Computed values

- SiC (P3m1): LDA electronic density of states near the Fermi level (within about 0.2 eV) 0.257 states/eV per atom
- In3AlP2As2 (R3m), +0.75% [1-100] uniaxial strain: PBE strain averaged over the two transverse directions -0.192 %
- CrFeAs (P-62m): PBE (remark: not the ground state) formation enthalpy -0.09 eV/atom
- Rb2LiLuCl6 (R-3m): LDA atomic volume 24.7 Å³/atom
- Ga3AlN2P2 (Cmm2), +2.4% biaxial strain parallel to (001): PBEsol+D3(BJ) ΔE vs. the undeformed cell 8.977 meV atom⁻¹, average in-plane stress (tensile positive) 3.827 GPa
- ZnSiPAs (R3m), -2% biaxial strain parallel to (0001): PBEsol total DOS at the Fermi energy 0.308 states/eV per atom, average Fermi velocity 4.656 10⁵ m/s
- PdCo3 (P-6m2): PET-OMat-S (machine-learned potential) atomic volume 12.1 Å³/atom
- InGa2AlP4 (Cm): rSCAN (remark: doubtful: it includes the strain energy of another functional's geometry) formation enthalpy -0.51 eV/atom
- B20 CoSi (P213), +3% [001]/[110] shear strain: PBE ΔE vs. the undeformed cell 3.671 meV atom⁻¹, shear stress τ 3.617 GPa
- body-centered tetragonal ZnO: PBEsol Voigt–Reuss–Hill shear modulus 32.40 GPa, VRH-averaged elastic modulus E 89.87 GPa, second-order elastic constant C11 150.9 GPa, second-order elastic constant C12 105.7 GPa, second-order elastic constant C13 122.3 GPa [experiment: ZnO (P63mc): Young's modulus = 123 GPa; ZnO (wurtzite, P63mc): shear modulus = 45 GPa]
- W3MoS8 (Pmm2), -1.5% equibiaxial strain in (010), other strain components zero: PBE+D3(BJ) (remark: doubtful) electron effective mass m* 0.56 m₀
- MoSeTe, two-dimensional structure: PBEsol unit-cell parameter a 3.377 Å, lattice constant b 5.825 Å, mean NN distance 2.579 Å, thickness excluding van der Waals radii 3.753 Å
- Bi2O2Se (I4/mmm), at 1.5 GPa: PBE (remark: without LO-TO splitting) highest Γ-point phonon frequency 426 cm^-1
- Fe3CoNi2 (P4/mmm), +1% biaxial strain parallel to (001): PBE electronic density of states near the Fermi level (within about 0.2 eV) 0.868 states/eV per atom, spin polarisation near the Fermi level -60.66 %, maximum local spin moment 2.689 μ_B, ΔE vs. the undeformed cell 1.451 meV atom⁻¹, average in-plane stress (tensile positive) 1.759 GPa
- TaNb3As2Bi2 (Pmm2), +1.5% [001] uniaxial strain: LDA atomic volume 19.7 Å³/atom
- TiMo7 (C2/m): RPBE electronic density of states near the Fermi level (within about 0.2 eV) 0.518 states/eV per atom